Si dangling bond back-bonded to three O atoms near the Si(001)/SiO₂ interface, model 3, 3.6 Å into the amorphous SiO2 from interface 2, total charge 0, reaction: Si-H + H2O → Si-OH + H2 by DFT-r2SCAN (remark: one path at one site in one model; not checked against measurements) -> IS energy vs. isolated neutral passivated site + H₂O(g) -0.29 eV, energy of the transition state with respect to a lone neutral passivated site and a free H₂O molecule 1.22 eV, final-state energy minus the summed energies of the separate neutral passivated site and gas-phase H₂O molecule -0.98 eV